{"compound": "gaseous Cu(Me-amd)", "system": "Me-amd: N,N'-dimethylacetamidinato", "method": "PBE0-D3(BJ)", "min. d(Cu-N) (central atom–ligand) [angstrom]": 1.998, "upper end of the range of central Cu to ligand N distances [angstrom]": 2.003, "IAO partial charge of the central Cu atom [e]": 0.61, "net Bader charge on the Cu center [e]": 0.57}
{"compound": "gaseous Cu(nacnac)(NMe3)", "system": "nacnac: N,N'-dimethyl-2,4-pentanediiminato", "method": "PBE0-D3(BJ)", "min. d(Cu-N) (central atom–ligand) [angstrom]": 1.914, "upper end of the range of central Cu to ligand N distances [angstrom]": 2.047, "IAO partial charge of the central Cu atom [e]": 0.64, "net Bader charge on the Cu center [e]": 0.58}
{"compound": "gaseous Cu(nacnac)(NCMe)", "system": "NCMe: acetonitrile, nacnac: N,N'-dimethyl-2,4-pentanediiminato", "method": "PBE0-D3(BJ)", "min. d(Cu-N) (central atom–ligand) [angstrom]": 1.831, "upper end of the range of central Cu to ligand N distances [angstrom]": 1.929, "IAO partial charge of the central Cu atom [e]": 0.75, "net Bader charge on the Cu center [e]": 0.69}
{"compound": "gaseous Cu(guan)", "system": "guan: N,N'-diisopropyl-2-dimethylamidoguanidinato", "method": "PBE0-D3(BJ)", "min. d(Cu-N) (central atom–ligand) [angstrom]": 1.994, "upper end of the range of central Cu to ligand N distances [angstrom]": 1.997, "IAO partial charge of the central Cu atom [e]": 0.62, "net Bader charge on the Cu center [e]": 0.55}